Q: What does PET-OMAD-S (machine-learned potential) give for Ta₃Zr₂Fe₂ (C2/m) (+2.4% biaxial strain in the (001) plane, other dimensions held)?
A: The energy relative to the unstrained cell is 19.12 meV/atom and the mean in-plane stress, positive in tension is 7.167 GPa.

Q: What does mBEEF give for Fe₁₀Si (C2/m) (spins alternating (010) planes) (remark: doubtful: the cells may differ in a second way, such as a distortion that only some of them made, so their differences needn't come from the stated change)?
A: The density of states within about 0.4 eV of the Fermi level is 0.896 states/eV per atom and the largest spin moment on one atom is 2.187 μB.

Q: What does r2SCAN give for zinc tantalate (ZnTa₂O₆) (C2) (+2.4% biaxial strain in the (001) plane) (remark: doubtful)?
A: The energy relative to the unstrained cell is 11.19 meV/atom.

Q: What does EV93 give for lanthanum orthotantalate (LaTaO₄) (I4₁/amd)?
A: The calculated smallest direct gap is 4.907 eV.

Task: estimate the PBEsol+DMFT result for manganic fluoride (MnF₃) (Pm-3m).
Answer: calculated band gap 0.48 eV

Q: What does r²SCAN+rVV10 give for C₂H₈MgN₂O₄Te₂ (P2₁/c) (at 8 GPa) (remark: doubtful)?
A: The hole mass (harmonic mean over directions) is 0.865 m_e.

Q: What does WC give for Ti2NbVSi4 (Pmmm) (remark: doubtful: it includes the strain energy of another functional's geometry)?
A: The formation energy is -0.49 eV/atom.

Task: estimate the PBEsol result for Ti₂RuNi₂Si₅ (P4/mmm).
Answer: volume 12.6 Å³/atom

Task: estimate the HSE06 result for Ca3Ag2Ga (P4/mmm) (-1% biaxial strain in the (100) plane).
Answer: calculated band gap 0.00 eV

Q: What does r2SCAN give for YVNi₄ (F-43m) (remark: not the ground state)?
A: The calculated band gap is 0.00 eV.

Task: estimate the LDA result for C34H54Te2 (P-1).
Answer: hole mass (harmonic mean over directions) 1.892 m_e

Task: estimate the r2SCAN result for MnPd₃Au₄ (Immm).
Answer: volume 16.2 Å³/atom

Task: estimate the SevenNet-0 (machine-learned potential) result for Mn₇Co (I4/mmm).
Answer: bulk modulus 248 GPa

Task: estimate the PET-MAD-S 1.6 (machine-learned potential) result for ordered Y₃Sc₀.₅In₀.₅N₄ (P2/m) (-1.5% biaxial strain in the (100) plane, other dimensions held).
Answer: energy relative to the unstrained cell 7.805 meV/atom and mean in-plane stress, positive in tension -6.201 GPa

Task: estimate the PBEsol result for calcium dicarbide (CaC₂) (I4/mmm) (at 2 GPa).
Answer: calculated band gap 0.91 eV

Q: What does PET-OMat-S (machine-learned potential) give for RbNa₂TcO₄ (I-4) (remark: without LO-TO splitting)?
A: The highest zone-center phonon is 790 cm-1.

Task: estimate the PET-OMat-S+D3(BJ) (machine-learned potential) result for ordered Mg₀.₂Cd₀.₄Hg₀.₄Te (R3m).
Answer: volume 34.5 Å³/atom

Task: estimate the MACE-MPA-0 (machine-learned potential) result for CrWPt6 (P-6m2).
Answer: formation energy -0.21 eV/atom

Q: What does r2SCAN give for cooperite (platinous sulfide) (+1.5% biaxial strain in the (001) plane)?
A: The strain normal to the (001) plane is -1.163 %.

Q: What does MACE-MPA-0 (machine-learned potential) give for CoAl₂ (Fddd)?
A: The volume is 13.7 Å³/atom.

Task: estimate the r2SCAN result for Ti₆C₃S₂ (C2/m) (+1% biaxial strain in the (100) plane).
Answer: lattice constant a 5.456 Å, lattice constant b 9.590 Å, lattice constant c 5.929 Å, density 4.374 g/cm³, mean distance to the nearest neighbour 2.170 Å and shortest distance from C to its first shell of neighbours 2.084 Å

Task: estimate the MS-PBEl result for Ni5Si (Pmmn) (spins ferromagnetic) (remark: doubtful).
Answer: magnetic moment 0.28 μB/atom

Q: What does HSE06 give for ordered MgSn₀.₅Si₀.₅As₂ (I-4)?
A: The volume is 25.4 Å³/atom.

Task: estimate the PBEsol result for Sc₃MoHf₃N₈ (R-3m).
Answer: density 8.376 g/cm³, mean distance to the nearest neighbour 2.159 Å, lattice constant a 6.257 Å, lattice constant c 15.41 Å and mean distance from the Mo site to its 6 nearest neighbours 2.101 Å